Computed values

Formula & Case & Theory & Remark & G(top) − G(bottom) at 25 °C for the two points that set the ωB97M-V barrier [kJ/mol] \\
\hline
the aqueous cleavage of the Si-N bond of Si(NHSiH3)2F-NHSiH3 (a cluster model of silicon nitride) by HF with H3PO4 & 3 further explicit waters, etchant at 1 mol/L, its parts already together, associative path & B3LYP-D4/C-PCM & this method missed its lab check; another of the molecules may react from a side branch more easily; rough, as its top isn't a saddle; ωB97M-V's Si-N barriers are far below those from measured etch rates & 37.3 \\
aqueous W–O hydrolysis (cluster: WO$_2$(OH)-OWO$_2$OH, model for: WO$_3$, reagent: H2O, assisting species: NH$_3$) & 3 further explicit waters, etchant at 1 mol/L, hydrolysis & B3LYP-D4/C-PCM & this method missed its lab check; the vibrations don't confirm a saddle; the metal has fewer neighbors than in many solids, so may react far more easily than its film; the metal may hold too few waters; ωB97M-V's barriers on metals are below measured ones; forms with a further bridge, which can be much lower, were left out & 58.4 \\
the aqueous cleavage of the Si-N bond of Si(NHSiH3)(NH2)2-NHSiH3 (a cluster model of silicon nitride) by water (helped by NH3) & 3 further explicit waters, etchant at 1 mol/L, associative path & B3LYP-D4/C-PCM & this method missed its lab check; ωB97M-V's Si-N barriers are far below those from measured etch rates & 76.7 \\
aqueous-phase Hf–O bond scission in the cluster model Hf(OH)$_3$–OY(OH)$_2$(H$_2$O) of doped or mixed HfO$_2$, etchant HF$_2$⁻ & 3 further explicit waters, etchant at 1 mol/L, a path on which the metal first binds the new group & B3LYP-D4/C-PCM & this method missed its lab check; the metal has fewer neighbors than in many solids, so may react far more easily than its film; the metal may hold too few waters; ωB97M-V's barriers on metals are below measured ones; forms with a further bridge, which can be much lower, were left out & 78.0 \\
combined attack of H$_3$PO$_4$(aq) and H$_3$O⁺(aq) that cleaves the Si–N bond in silicon nitride modeled as the cluster Si(NH$_2$)$_3$-NH$_2$ & 3 further explicit waters, etchant at 1 mol/L, its parts already together, associative path & B3LYP-D4/C-PCM & this method missed its lab check; ωB97M-V's Si-N barriers are far below those from measured etch rates & 54.7 \\
the aqueous cleavage of the Zr-O bond of Zr(OSiH3)2(OH)-OSiH3 (a cluster model of a silicate of Zr) by HF2⁻ & 3 further explicit waters, etchant at 1 mol/L, a path on which the metal first binds the new group & B3LYP-D4/C-PCM & this method missed its lab check; another path, with a much lower barrier, may be taken instead; the metal has fewer neighbors than in many solids, so may react far more easily than its film; the metal may hold too few waters; ωB97M-V's barriers on metals are below measured ones; forms with a further bridge, which can be much lower, were left out & 57.6 \\
neutral aqueous hydrolysis of Si(GeH$_3$)(OH)$_2$–GeH$_3$ (a cluster mimicking SiGe) at the Si–Ge bond & 2 further explicit waters, in pure water, associative path & B3LYP-D4/C-PCM & this method missed its lab check; ωB97M-V's barriers for Ge and SiGe are far above those from measured etch rates & 75.1 \\
Si(SiH$_3$)$_3$-Br + OH⁻ (Si-Br cleavage in water, cluster model of halogen-etched Si) & 6 further explicit waters, etchant at 1 mol/L, direct path with no adduct & B3LYP-D4/C-PCM & this method missed its lab check; rough, as its top isn't a saddle & 35.5 \\
Si–N bond cleavage in the silicon oxynitride cluster model Si(OSiH$_3$)$_3$-NHSiH$_3$ by H$_2$F$_3$⁻ in aqueous solution & 3 further explicit waters, etchant at 1 mol/L, associative path & B3LYP-D4/C-PCM & this method missed its lab check; ωB97M-V's Si-N barriers are far below those from measured etch rates & 66.9 \\
Si–N bond cleavage in Si(NHSiH$_3$)F$_2$-NHSiH$_3$ (a silicon nitride cluster model) by OH⁻ with N(CH$_3$)$_4$⁺ in aqueous solution & 3 further explicit waters, etchant at 1 mol/L, its parts already together, associative path & B3LYP-D4/C-PCM & this method missed its lab check; ωB97M-V's Si-N barriers are far below those from measured etch rates & 48.4 \\
HF attack on a MoO$_2$(OH)-OMoO$_2$OH cluster representing MoO$_3$ with Mo–O bond rupture in aqueous medium & no further explicit waters, etchant at 1 mol/L, a path on which the metal first binds the new group & B3LYP-D4/C-PCM & this method missed its lab check; the metal has fewer neighbors than in many solids, so may react far more easily than its film; the metal may hold too few waters; ωB97M-V's barriers on metals are below measured ones; forms with a further bridge, which can be much lower, were left out & 46.5 \\
the aqueous cleavage of the Ge-Ge bond of Ge(OGeH3)2(GeH3)-GeH3 (a cluster model of germanium under its native oxide) by F⁻ & 3 further explicit waters, etchant at 1 mol/L, direct path with no adduct & B3LYP-D4/C-PCM & this method missed its lab check; ωB97M-V's barriers for Ge and SiGe are far above those from measured etch rates & 137.3 \\
Si-C bond rupture in the SiF$_3$-C$_2$H$_5$ model cluster by acid hydrolysis with H$_3$O⁺(aq), representing a pristine or plasma-processed low-k film & 3 further explicit waters, etchant at 1 mol/L, associative path & B3LYP-D4/C-PCM & this method missed its lab check; probably too high, as the hydronium must stay beside the bond & 188.4 \\
Si–H bond cleavage in Si(OH)$_3$-H via acid hydrolysis with H$_3$O⁺ in water & 3 further explicit waters, etchant at 1 mol/L, associative path & B3LYP-D4/C-PCM & this method missed its lab check; probably too high, as the hydronium must stay beside the bond & 129.4 \\
oxidative attack of H$_2$O$_2$ on the Si–Ge bond of the Si(GeH$_3$)(OH)$_2$–GeH$_3$ cluster model of SiGe in water & no further explicit waters, etchant at 1 mol/L, one-step oxidation & B3LYP-D4/C-PCM & this method missed its lab check; ωB97M-V's barriers for Ge and SiGe are far above those from measured etch rates & 107.7 \\
oxidative attack of aqueous H$_2$O$_2$, together with HCl, on the Si–Ge bond of the SiGe model cluster SiH(OH)$_2$-GeH$_3$ & 3 further explicit waters, etchant at 1 mol/L, its parts already together, multistep oxidation & B3LYP-D4/C-PCM & this method missed its lab check; ωB97M-V's barriers for Ge and SiGe are far above those from measured etch rates & 66.5 \\
aqueous cleavage of the Si-Si bond of SiH(OSiH3)(SiH3)-SiH3 (a cluster model of silicon's native oxide) by HF with H3O⁺ & 3 further explicit waters, etchant at 1 mol/L, its parts already together, direct path with no adduct & B3LYP-D4/C-PCM & this method missed its lab check & 148.2 \\
combined attack of HF(aq) and H$_3$O⁺(aq) that cleaves the Si–N bond in silicon nitride modeled as the cluster Si(OH)$_3$-NHSi(NH$_2$)$_3$ & 3 further explicit waters, etchant at 1 mol/L, its parts already together, associative path & B3LYP-D4/C-PCM & this method missed its lab check; ωB97M-V's Si-N barriers are far below those from measured etch rates & 57.7 \\
the aqueous cleavage of the Si-Ge bond of SiH2-Ge on an edge of a ten-atom cage cut from silicon and capped with H, as on a (100) face, with Si elsewhere (a cluster model of SiGe) by HF2⁻ & 3 further explicit waters, etchant at 1 mol/L, associative path & B3LYP-D4/C-PCM & this method missed its lab check; rough, as its top isn't a saddle; ωB97M-V's barriers for Ge and SiGe are far above those from measured etch rates & 97.3 \\
OH⁻/N(CH$_3$)$_4$⁺ attack on the Si–N bond of Si(OSiH$_3$)$_3$–NHSiH$_3$ (SiON cluster model) in water & 3 further explicit waters, etchant at 1 mol/L, its parts already together, associative path & B3LYP-D4/C-PCM & this method missed its lab check; ωB97M-V's Si-N barriers are far below those from measured etch rates & 45.2 \\
aqueous etch step in which water breaks the Si-O bond of the Ti-silicate cluster Si(OH)$_3$-OTi(OH)$_3$ with the aid of H$_3$PO$_4$ & 3 further explicit waters, etchant at 1 mol/L, associative path & B3LYP-D4/C-PCM & this method missed its lab check; the metal has fewer neighbors than in many solids, so may react far more easily than its film; the metal may hold too few waters; forms with a further bridge, which can be much lower, were left out & 87.8 \\
NH$_4$⁺-assisted Ta–O cleavage by aqueous HF$_2$⁻ in the TaO(OH)$_2$-OTaO(OH)$_2$ model of Ta$_2$O$_5$ & 3 further explicit waters, etchant at 1 mol/L, its parts already together, a path on which the metal first binds the new group & B3LYP-D4/C-PCM & this method missed its lab check; rough, as its top isn't a saddle; the metal has fewer neighbors than in many solids, so may react far more easily than its film; the metal may hold too few waters; ωB97M-V's barriers on metals are below measured ones; forms with a further bridge, which can be much lower, were left out & 51.8 \\
aqueous Si–Ge hydrolysis (cluster: SiH$_2$(OH)-GeH$_3$, model for: SiGe, reagent: H2O, assisting species: H$_3$PO$_4$) & 3 further explicit waters, etchant at 1 mol/L, direct path with no adduct & B3LYP-D4/C-PCM & this method missed its lab check; ωB97M-V's barriers for Ge and SiGe are far above those from measured etch rates & 101.3 \\
the aqueous cleavage of the Si-Si bond of Si(NH2)3-SiH3 (a cluster model of silicon-rich nitride) by F⁻ & 3 further explicit waters, etchant at 1 mol/L, associative path & B3LYP-D4/C-PCM & this method missed its lab check & 66.9 \\